Computed values

- FeIr2MnOs (I4mm, No. 107): r2SCAN shear modulus 158 GPa, Young's modulus 385 GPa
- La2O8SSi (I-4, No. 82): r²SCAN+rVV10 shear modulus 46.2 GPa, Young's modulus 126 GPa
- H2Mg4Mo2N10W3 (Cmcm, No. 63): r²SCAN+rVV10 shear modulus 178 GPa, Young's modulus 430 GPa
- Al8Cu9Rh (R-3m, No. 166): r2SCAN shear modulus 47 GPa, Young's modulus 125 GPa
- Ni2Te3 (R-3c, No. 167): r2SCAN shear modulus 30 GPa, Young's modulus 80 GPa
- BeN3PZn (Cc, No. 9): r2SCAN shear modulus 143 GPa, Young's modulus 349 GPa
- AgFe2SnSe6 (P-1): PBEsol shear modulus 50 GPa, Young's modulus 129 GPa
- Cd2SiTe4 (I-4, No. 82): r²SCAN+rVV10 shear modulus 17 GPa, Young's modulus 43 GPa
- O6Sc3Y (P2_1/m, No. 11): r2SCAN shear modulus 91 GPa, Young's modulus 235 GPa
- Al22Co7O40 (C2, No. 5): r2SCAN shear modulus 101 GPa, Young's modulus 260 GPa
- B3NiV (Cmcm, No. 63): r2SCAN shear modulus 186 GPa, Young's modulus 460 GPa
- HfGe (P63/mmc): r2SCAN shear modulus 61 GPa, Young's modulus 157 GPa
- In3Ir (Cmcm, No. 63): r2SCAN shear modulus 32 GPa, Young's modulus 87 GPa
- NbNi6Zr (Pmm2, No. 25): PBEsol shear modulus 79 GPa, Young's modulus 212 GPa
- Ru4Sc2WZr (R-3m, No. 166): LDA shear modulus 100 GPa, Young's modulus 260 GPa
- Fe16Ge7Mn6 (Fm-3m, No. 225): r2SCAN shear modulus 50 GPa, Young's modulus 132 GPa